Simulation summary

| formula | space group | system | theory | work function Φ [eV] |
|---|---|---|---|---|
| delta′-Ti2N | I41/amd | (101) surface | DFT-r2SCAN | 2.85 |
| Rb3Hg4Bi2 | C2/m, No. 12 | (40-1) face | r²SCAN+rVV10 | 2.98 |
| SbSe | P-3m1, No. 164 | (0001) face | r²SCAN+rVV10 | 4.87 |
| MnNi2 | Cmmm, No. 65 | (201) face | DFT-r2SCAN | 4.05 |
| Sc6Co2Ge | Immm, No. 71 | (100) face, no spin | DFT-r2SCAN | 2.80 |
| FeCoSi | Pnma | (101) surface | DFT-r2SCAN | 4.62 |
| MnCoAs | Pnma | (101) surface | DFT-r2SCAN | 4.17 |
| BaRh5P3 | Cmcm, No. 63 | (130) face | DFT-r2SCAN | 3.87 |
| L12 Pt3In | Pm-3m | (110) surface | DFT-r2SCAN | 4.72 |
| CaB4 | P4/mbm | (201) surface | DFT-r2SCAN | 3.09 |
| TaNiPt2 | I4/mmm, No. 139 | (001) face, no spin | DFT-r2SCAN | 4.62 |
| triclinic Mn4Al11 | - | (103) face | DFT-r2SCAN | 4.16 |